DFT results

Task: estimate the DFT (r2SCAN) result for orthorhombic Ga1 Mn1 Rh1 (space group Pnma, #62) (remark: not the ground state).
Answer: D(E) averaged from about 0.4 eV below to about 0.4 eV above EF 0.453 states/eV per atom, spin polarisation near the Fermi level -4.52 % and highest spin magnetic moment among all atomic sites 3.672 Bohr magnetons

Q: What does N12 give for trigonal Mo1 Nb1 S8 W2 (space group P3m1, #156) (uniaxial strain ε = +1.2% along [1-100])?
A: The D(E) averaged from about 0.4 eV below to about 0.4 eV above EF is 0.202 states/eV per atom.